Simulation summary

Task: estimate the r2SCAN meta-GGA result for an In atom (bonded to 5 O; 3.73 Å from the defect) at an O vacancy holding two H (charge +2; as one H on metal and a hydroxyl; the missing O was bonded to 3 Ga; nearest metals Ga at 1.6 Å, Ga at 2.1 Å, Ga at 2.7 Å, Ga at 2.9 Å and In at 3.4 Å) in amorphous InGaZnO4 (cooled at 3 K/ps) (remark: such values missed their lab check, which had only other elements; a learned potential made the glass; includes a lasting rearrangement of the glass).
Answer: nuclear quadrupole interaction constant C_Q(¹¹⁵In) -220 MHz and asymmetry η$_Q$ of the quadrupole coupling tensor 0.38